GGA-PBE gives B<sub>i</sub><sup>0</sup> in Al<sub>5</sub>BN<sub>4</sub>P<sub>2</sub> (space group P3m1) (36 atoms/cell) a N(E) within ~0.4 eV of E<sub>F</sub> of 0.103 states/eV per atom. optB86b-vdW predicts that a sheet of Ga2TeSe (space group P-3m1) (2 layers) has a m<sub>h</sub>* (harmonic average over directions) of 1.070 m_0. DFT-LDA gives W<sub>2</sub>MoS<sub>6</sub> (space group Cm) a calculated minimum direct energy gap of 1.474 eV. PET-MAD-S 1.6 (machine-learned potential) predicts that Cd<sub>In</sub> in Heusler ScCu<sub>2</sub>In (substituted fraction x = 1/8) has a substitution energy E<sub>sub</sub> of 0.5 eV. AM05 gives brookite TiO<sub>2</sub> a calculated E<sub>g</sub> of 2.3 eV. In the lab, TiO2 (Pbca) shows a band gap of 3.2 eV (brookite, approximate). r²SCAN gives the (110) facet of anatase IrO<sub>2</sub> (8.2 Å thick) a mean nearest-neighbour (NN) spacing of 1.923 Å, a film thickness t from the outermost nuclear positions of 7.025 Å and a closest atom–atom distance of 1.876 Å. GGA-PBE gives KRb3Pd6Te8 (space group C2) a density ρ of 5.499 g/cm³, a mean nearest-neighbour (NN) spacing of 2.931 Å, an a of 6.897 Å, a unit-cell edge length b of 28.67 Å, a c-axis lattice parameter of 6.878 Å and a β (conventional cell) of 119.8 °. r2SCAN+rVV10+SOC gives the (10-10) surface of AuCuSn2 (space group P-3m1) (3.7 Å film) a N(E) within ~0.2 eV of E<sub>F</sub> of 0.519 states/eV per atom. r²SCAN predicts that In<sub>Al</sub> in HfTaAlC (space group P-3m1) (substituted fraction x = 1/8) (remark: doubtful: it includes the strain energy of another functional's geometry) has a substitution energy E<sub>sub</sub> of 0.3 eV. CHGNet 0.3.0 (machine-learned potential) predicts that PdNiSi (space group P-62m) (remark: doubtful: it relaxed to a cell whose proportions differ from the given one's by over 8%) has a volume per atom of 13 Å^3/atom. PBE+D3 gives H<sub>i</sub><sup>0</sup> in ZnSe (32-atom supercell, Zn-rich conditions) (remark: doubtful: it includes the strain energy of another functional's geometry) a defect formation enthalpy ΔH<sub>f</sub> of 2.3 eV. HSE gives the (11-20) facet of BP (space group R-3m) (9.7 Å thick) an ionization potential (IP) of 5.8 eV. HSE gives the (110) facet of Ti<sub>2</sub>N<sub>2</sub>O (space group Cmc2<sub>1</sub>) (20.8 Å thick) (remark: doubtful: the cells may differ in a second way, such as a distortion that only some of them made, so their differences needn't come from the stated change) a calculated E<sub>g</sub> of 2.0 eV. PET-OMAD-S (machine-learned potential) predicts that BaCaRe2H18 (space group P-3m1) has a frequency of the highest optical mode at Γ in the computed cell of 2230 1/cm. r2SCAN+D3(BJ) predicts that Hf<sub>2</sub>SnS<sub>6</sub> (space group P-3m1) has an a of 3.632 Å and a c-axis lattice parameter of 17.68 Å. r²SCAN gives γ-CuTi-type ZrAg a formation energy from the elements of -0.1 eV per atom. r2SCAN+D3(BJ) predicts that a sheet of InGaS<sub>2</sub> (space group P-3m1) (4L) has a calculated E<sub>g</sub> of 1.7 eV. GGA-PBEsol gives V<sub>As</sub><sup>0</sup> (next to 4 In) in In<sub>3</sub>GaP<sub>2</sub>As<sub>2</sub> (space group Pmm2) (32 atoms/cell) (remark: doubtful: the moment doesn't fit the electron count, so bands are partly filled on this k-mesh) a net μ<sub>spin</sub> per cell of 0.575 μB and a maximum local spin moment of 0.056 μB. GGA-PBEsol predicts that the (001) facet of alpha-Sr<sub>2</sub>VO<sub>4</sub> (6.4 Å thick) has an electron work function of 1.9 eV. WC gives orthorhombic IrSi a N(E) within ~0.2 eV of E<sub>F</sub> of 0.400 states/eV per atom. LDA (VWN) predicts that Ni<sub>2</sub>CuAl<sub>3</sub> (space group Cmmm) has a N(E) within ~0.4 eV of E<sub>F</sub> of 0.297 states/eV per atom. GGA-PBE gives V<sub>Pd</sub><sup>0</sup> (next to 3 Al and 6 Y) in YPdAl (space group P31m) (27-atom cell, chemical potentials of the pure elements) (remark: doubtful: it includes the strain energy of another functional's geometry) a defect formation enthalpy ΔH<sub>f</sub> of 2.2 eV. GGA-PBEsol gives H<sub>i</sub><sup>0</sup> in C49 TiSi<sub>2</sub> (30 atoms/cell) a largest displacement magnitude among host-lattice atoms of 0.159 Å. vdW-DF-C09 gives Ti substituting for V in VNbS4 (space group P-6m2) (1 in 4) (remark: doubtful: it includes the strain energy of another functional's geometry) a substitution energy E<sub>sub</sub> of -0.8 eV.